Computed values

Crystal & Space group & System & Method & Substitution energy [eV] \\
\hline
Rh3CuGa4 & C2/m & Ir substituting for Rh (12-fold site), 1 in 12 & HSE06 hybrid DFT & 0.6 \\